Computed values

Rb2AgInF6 (space group Fm-3m, no. 225) was studied in r2SCAN meta-GGA, where its formation energy from the elements equals -2.61 eV atom⁻¹.
As measured, Ca2Nb2O7 (P21) has a density of 4.39 g/cm³. Within r2SCAN meta-GGA, calcium pyroniobate (space group P-1, no. 2) is found to have a distance to the convex hull of 62 meV per atom, an E_coh of 6.49 eV atom⁻¹ and a density ρ of 3.86 g/cm3.
Within r2SCAN+rVV10, HgPuH2Cl8 (space group P-1) is found to have a principal EFG component Vzz at the H site of 1.86 ×10²¹ V/m², an EFG asymmetry parameter η at the H site of 0.05, a size of the H NMR quadrupolar coupling CQ of 0.129 MHz and a highest zero-field quadrupole resonance frequency of the H nuclei of 0.098 MHz.
FeCo8 (space group I4/mmm, no. 139) was studied in r2SCAN meta-GGA, where its magnetization M equals 1.94 μ_B/atom.
CoNi4Rh2Ir (space group P2/m, no. 10) was studied in r2SCAN meta-GGA, where its 11 component of the elastic stiffness tensor in Voigt notation equals 437 GPa, its 12 component of the elastic stiffness tensor in Voigt notation equals 163 GPa, its 13 component of the elastic stiffness tensor in Voigt notation equals 132 GPa, its 22 component of the elastic stiffness tensor in Voigt notation equals 437 GPa, its 23 component of the elastic stiffness tensor in Voigt notation equals 130 GPa and its 33 component of the elastic stiffness tensor in Voigt notation equals 436 GPa.
BaRuGe2 (space group P21/m) was studied in r2SCAN meta-GGA, where its interband part of Im ε(ω) at a photon energy of 0.5 eV equals 60, its interband part of Im ε(ω) at a photon energy of 0.75 eV equals 38, its interband part of Im ε(ω) at a photon energy of 1 eV equals 26, its interband part of Im ε(ω) at a photon energy of 1.25 eV equals 20, its interband part of Im ε(ω) at a photon energy of 1.5 eV equals 19 and its interband part of Im ε(ω) at a photon energy of 2 eV equals 17.
Within r2SCAN meta-GGA, Pa2N2Po (space group I4/mmm, no. 139) is found to have a magnetization M of 0.40 μ_B/atom.
Within r2SCAN meta-GGA, Sc2Zn16Si (space group R3m, no. 160) is found to have a Drude plasma energy ħΩ_p of 4.06 eV, a root mean square (RMS) electron velocity on the Fermi surface of 6.28 ×10⁵ m/s, an interconnect figure of merit ρλ of 20.1 ×10⁻¹⁶ Ω m², a lowest free-carrier plasma energy of 3.78 eV, a max. plasma freq. of 4.56 eV and a resistivity scaling figure of merit ρλ for the best axis of 17.7 ×10⁻¹⁶ Ω m².
Pd14CuSb (space group Amm2, no. 38) was studied in r2SCAN meta-GGA, where its size of the Sb NMR quadrupolar coupling CQ equals 57.8 MHz and its highest zero-field quadrupole resonance frequency of the Sb nuclei equals 15.7 MHz.
V2WMo (space group P4/mmm) was studied in r2SCAN meta-GGA, where its reflectivity at 450 nm equals 57 %, its reflectivity at 550 nm equals 58 %, its reflectivity at 633 nm equals 58 % and its reflectivity at 650 nm equals 58 %.
LaAg6Zn6 (space group Immm) was studied in r2SCAN meta-GGA, where its L* equals 87, its a* value equals 0.00, its CIELAB yellow-blue coordinate b* equals 6 and its C* (CIELAB color) equals 6.
Within r2SCAN meta-GGA, YSc2CuAl3Ge2 (space group Amm2, no. 38) is found to have an interband part of Im ε(ω) at a photon energy of 3 eV of 15 and an interband part of Im ε(ω) at a photon energy of 5 eV of 9.0.
Within r2SCAN meta-GGA, La4Mg3Ni (space group P4/mmm, no. 123) is found to have a Drude plasma energy ħΩ_p of 3.04 eV, a root mean square (RMS) electron velocity on the Fermi surface of 3.78 ×10⁵ m/s, an interconnect figure of merit ρλ of 22.0 ×10⁻¹⁶ Ω m², a lowest free-carrier plasma energy of 2.74 eV, a max. plasma freq. of 3.18 eV and a resistivity scaling figure of merit ρλ for the best axis of 18.7 ×10⁻¹⁶ Ω m².
Within r2SCAN meta-GGA, Mg3Cu4Al7 (space group C2/m, no. 12) is found to have a real dielectric function ε1(633 nm) of -20 and an imaginary part of the relative permittivity at 633 nm of 33.
CrMnFe2 (space group Immm) was studied in r2SCAN meta-GGA, where its average Bader charge of Cr equals 0.28 e, its average Bader charge of Mn equals 0.04 e and its average Bader charge of Fe equals -0.16 e.
La6ScSe8 (space group Fm-3m, no. 225) was studied in r2SCAN+rVV10, where its L* equals 45, its a* value equals -7, its CIELAB yellow-blue coordinate b* equals 5 and its C* (CIELAB color) equals 8.
Sr2RuO5 (space group Pnma, no. 62) was studied in HSE06 hybrid DFT, where its computed direct band gap equals 1.54 eV.
La3FeO6 (space group Cmc21, no. 36) was studied in r2SCAN+U, where its m*_DOS (electrons) equals 5.5 m_e, its effective density of states for electrons at T = 300 K equals 3.2e+20 per cm³, its CB1–CB2 separation within the CBM spin channel equals 0.00 eV, its absolute energy difference between the majority- and minority-spin conduction band edges equals 1.06 eV, its valence-band hole effective mass equals 6.8 m_e and its density-of-states mass md* for holes equals 5.5 m_e.
LiScVCl6 (space group P-31c, no. 163) was studied in r2SCAN+U, where its effective density of states in the valence band at 300 K equals 1.7e+21 per cm³, its splitting between the top valence band and the next same-spin band equals 0.00 eV and its energy spacing ΔE between the α- and β-spin valence-band tops equals 2.03 eV.
Within r2SCAN meta-GGA, Sr5In4Sn (space group P4/mmm, no. 123) is found to have a L* of 79, an a* value of 10, a CIELAB yellow-blue coordinate b* of -3 and a C* (CIELAB color) of 11.
TlSbP2Se6 (space group P21, no. 4) was studied in r2SCAN+rVV10, where its average Bader charge of Tl equals 0.61 e, its average Bader charge of Sb equals 1.05 e, its average Bader charge of P equals 0.41 e and its average Bader charge of Se equals -0.41 e.
Within r2SCAN+rVV10 shifted to the HSE06 gap, Cs3Ge2Br5Cl2 (space group I4/mmm) is found to have a long-wavelength refractive index of 2.30, an ion-clamped dielectric constant of 5.31, a refractive index n (λ = 589 nm) of 2.71, an optical birefringence (λ → ∞) of 0.389, a double refraction for 589 nm light of 0.775 and a threshold energy for direct absorption of 1 per micrometer of 1.41 eV.
Zn5In2S8 (space group I-4m2, no. 119) was studied in r2SCAN meta-GGA, where its distance to the convex hull equals 27 meV per atom, its E_coh equals 3.27 eV atom⁻¹ and its density ρ equals 4.16 g/cm3.
Hf2TiAu (space group P4/mmm, no. 123) was studied in r2SCAN meta-GGA, where its electronic density of states at the Fermi level N(EF) equals 0.87 per eV per atom.